Computed values

| Formula | Space group | Functional | Result |
|---|---|---|---|
| Ti4AuSiC2 | P-6m2 | r2SCAN | nearest neighbours (Ti–C) 2.10 Å; nearest neighbours (Ti–Si) 2.69 Å; nearest neighbours (Ti–Au) 2.86 Å |
| tetragonal PdRhSb | P4/nmm, tetragonal | r2SCAN | nearest neighbours (Pd–Sb) 2.60 Å; nearest neighbours (Rh–Sb) 2.61 Å |
| monoclinic Al3Zn4Ag2 | C2/m, monoclinic | r2SCAN | nearest neighbours (Zn–Zn) 2.53 Å; nearest neighbours (Zn–Al) 2.61 Å; nearest neighbours (Ag–Zn) 2.75 Å |
| rhombohedral Re3UCs2O12 | R-3m, rhombohedral | r2SCAN+U | nearest neighbours (Re–O) 1.90 Å; nearest neighbours (U–O) 2.10 Å; nearest neighbours (Cs–O) 3.24 Å |
| LaYAl4 | F-43m | r2SCAN | nearest neighbours (Al–Al) 2.83 Å; nearest neighbours (La–Al) 3.32 Å; nearest neighbours (Y–Al) 3.32 Å |
| orthorhombic CeBaO3 | Pnma, orthorhombic | r2SCAN | nearest neighbours (Ce–O) 2.25 Å; nearest neighbours (Ba–O) 2.69 Å |
| tetragonal Ga7NiY2 | P4mm, tetragonal | r2SCAN | nearest neighbours (Ni–Ga) 2.28 Å; nearest neighbours (Ga–Ga) 2.40 Å; nearest neighbours (Y–Ga) 3.09 Å |
| orthorhombic Ho3CsTe5 | Pnma, orthorhombic | r2SCAN+rVV10 | nearest neighbours (Ho–Te) 2.99 Å; nearest neighbours (Cs–Te) 3.84 Å |
| monoclinic TiKCsS3 | C2/c, monoclinic | r2SCAN+rVV10 | nearest neighbours (Ti–S) 2.23 Å; nearest neighbours (K–S) 3.03 Å; nearest neighbours (Cs–S) 3.44 Å |
| EuSi(PO4)2 | C2/m | r2SCAN | nearest neighbours (P–O) 1.51 Å; nearest neighbours (Si–O) 1.72 Å; nearest neighbours (Eu–O) 2.60 Å |
| tetragonal SnYOSe2 | P4/nmm, tetragonal | r2SCAN+rVV10 | nearest neighbours (Y–O) 2.24 Å; nearest neighbours (Sn–Se) 2.54 Å |
| triclinic C13H19NO3 | P-1, triclinic | r2SCAN+rVV10 | nearest neighbours (H–O) 0.97 Å; nearest neighbours (H–N) 1.01 Å; nearest neighbours (C–H) 1.08 Å; nearest neighbours (C–O) 1.25 Å; nearest neighbours (C–C) 1.38 Å |